Simulation summary

ωB97X-D3(BJ) run on the gas-phase reaction MoCp2 + Si(OH)(OSiH3)3 → MoH(OSi(OSiH3)3)Cp2, second reactant: a molecular model of a lone silanol; surface modeled: silica finished: H-O distance (broken bond, in the product) = 2.46 Å, H-O Mayer bond order (broken bond, in the product) = 0.00, Mo-H distance (new bond in the product) = 1.66 Å, Mo-H Mayer bond order (new bond in the product) = 0.82, Mo-O distance (new bond in the product) = 2.07 Å, Mo-O Mayer bond order (new bond in the product) = 0.58
ωB97X-D3(BJ) run on reactant complex of the gas-phase protolysis Co(acac)2 + H2O2 → Co(acac)(OOH) + Hacac, quartet; Hacac: acetylacetone (enol), acac: acetylacetonate finished: H-O distance (bond that the reaction forms) = 1.93 Å, H-O Mayer bond order (bond that the reaction forms) = 0.05
ωB97X-D3(BJ) run on gas-phase reaction Ru(cymene) + C6H5OH → RuH(OC6H5)(cymene), second reactant: a molecular model of a phenolic hydroxyl; surface modeled: an oxidised carbon mask, or a resist; cymene: p-cymene (remark: the new group bends back onto the metal, which a surface may not allow) finished: H-O distance (broken bond, in the product) = 2.51 Å, H-O Mayer bond order (broken bond, in the product) = 0.00, Ru-H distance (new bond in the product) = 1.59 Å, Ru-H Mayer bond order (new bond in the product) = 0.90, Ru-O distance (new bond in the product) = 2.13 Å, Ru-O Mayer bond order (new bond in the product) = 0.55
ωB97X-D3(BJ) run on gas-phase reaction Hf(CH3)2Cp2 + HOSiH2OSiH2OH → Hf(OSiH2OSiH2OH)(CH3)2Cp + CpH, second reactant: a molecular model of a pair of neighbouring silanols; surface modeled: silica (remark: the new group bends back onto the metal, which a surface may not allow) finished: H-O distance (new bond in the first product) = 0.96 Å, H-O Mayer bond order (new bond in the first product) = 0.90
ωB97X-D3(BJ) run on product complex of the gas-phase protolysis Ru(acac)3 + HCl → Ru(acac)2Cl + Hacac, doublet; Hacac: acetylacetone (enol), acac: acetylacetonate finished: H-O distance (bond that the reaction forms) = 1.00 Å, H-O Mayer bond order (bond that the reaction forms) = 0.90
ωB97X-D3(BJ) run on transition state of the gas-phase protolysis Rh(hfac)(CO)2 + (CH3)2NNH2 → Rh(CH3N(CH3)NH)(CO)2 + Hhfac, singlet path, step 1 of 2; Hhfac: hexafluoroacetylacetone (enol), hfac: hexafluoroacetylacetonate finished: H-O distance (bond that the reaction forms) = 2.01 Å, H-O Mayer bond order (bond that the reaction forms) = 0.03
ωB97X-D3(BJ) run on the gas-phase protolysis RhCl3 + CH3C(O)OH → Rh(CH3C(O)O)Cl2 + HCl finished: H-O distance (reacting bond in the second reactant) = 0.97 Å, H-O Mayer bond order (reacting bond in the second reactant) = 0.95